* AcCuSb₂ (space group I4/mmm): PBEsol G 28 GPa, Young's modulus 74 GPa
* La₅Y₃O₁₂ (space group I2₁3), (321) surface plane: r2SCAN surface energy 1.3 J/m²
* Mg₁₅Hf₁₆OsN₃₂ (space group P4̄m2): r2SCANh theoretical band gap including spin-orbit coupling 1.51 eV, density ρ 9.08 g/cm^3, energy above the lowest-energy combination of other phases 15 meV per atom
* Zr₃Al₂Si (space group Cmcm): a learned potential, on a structure that the potential relaxed and DFT didn't volume of the MLFF-optimized structure without DFT optimization 18.91 A^3/atom, MLIP formation energy (MLIP-relaxed structure, no DFT relaxation) -0.667 eV per atom, MLP-predicted formation energy with respect to competing phases for a structure relaxed by the MLP only, without DFT 27 meV per atom
* Cs₄BaCaH₈ (space group Cmmm): r2SCAN volume 26 A^3/atom
* BiNiFeSbS₂ (space group P2₁): r2SCAN+rVV10 formation energy -0.2 eV per atom
* RbLa₇Sb₄Te₄ (space group R3̄m): r2SCAN+rVV10 volume 36 A^3/atom
* CdTe₂ (space group Pa3̄): r2SCANh formation energy -0.3 eV per atom
* Pd₃Zn₁₀ (space group I4̄2m): r2SCAN bulk modulus B_0 121 GPa
* Mg7Be16N15 (space group C2/m): r2SCAN density ρ 3.01 g/cm^3, cohesive energy of the solid 4.96 eV per atom
* bcc Fe: r2SCAN total magnetic moment per atom 2.6 μB per atom; vs expt.: saturation moment per atom = 2.2 μB (bcc)
* Ti₃VO₆ (space group R3̄): r2SCAN total magnetic moment per atom 0.1 μB per atom
* TaMo4 (space group I4/m): r2SCAN bulk modulus B_0 261 GPa
* Ca4Rh7As6 (space group Im-3m): r2SCAN total magnetic moment per atom 0.0 μB per atom
* Cu4O3 (space group I41/amd): r2SCAN+U+rVV10 density ρ 6.10 g/cm^3, energy above the lowest-energy combination of other phases 8 meV per atom; vs expt.: density = 6.04 g/cm³ (paramelaconite, tetragonal)
* La₂PbSb₃Se₂ (space group C2/m), (001) surface plane: r2SCAN+rVV10 work function 4.1 eV